DFT results

When MgSn5 in P-62m, hexagonal is calculated with r²SCAN, the DOS within ~0.2 eV of EF is 0.494 states/eV per atom. When CaAgSeI in R-3m, rhombohedral is calculated with r²SCAN+D3(BJ) (remark: without LO-TO splitting), the ω_max(Γ) is 240 cm-1. When BeCdSe2 in Cm, monoclinic (P = 1 GPa) is calculated with HSE, the calculated minimum direct energy gap is 2.513 eV. When OsGa3 in P42/mnm, tetragonal is calculated with PET-OMat-S (machine-learned potential), the atomic volume is 18 Å³/atom.